{"compound": "Sr3AuIn3Ge2(10-10)", "space_group": "P-62m, hexagonal", "system": "6.5 Å thin film", "method": "HSE06", "vacuum work function [eV]": 3.19}
{"compound": "MgPtAgGa", "space_group": "F-43m, cubic", "method": "HSE06", "remark": "doubtful: it includes the strain energy of another functional's geometry", "E_form [eV per atom]": -0.54}
{"compound": "WPt12(001)", "space_group": "Im-3, cubic", "system": "11.1 Å thin film", "method": "HSE06", "remark": "doubtful: it includes the strain energy of another functional's geometry", "γ_surf [J m⁻²]": 1.90}
{"compound": "RhPd4Zn5", "space_group": "P4/mmm, tetragonal", "system": "Ga_Zn (site 1 of 3), 1 in every 20 substituted", "method": "PBEsol", "density of states within about 0.4 eV of the Fermi energy [states/eV per atom]": 0.291}